Formula  Functional  Remark  Adsorption energy referenced to the isolated gas-phase atom (negative if bound) [eV]
isolated Cu adatom on Al(111) with 25% Ta in the top layer  PBEsol  the same calculation in r2SCAN+rVV10 missed its lab check on metal adatoms; the adatom is metastable, as it's lower once it enters or rearranges the surface; the added element's arrangement is assumed  -3.171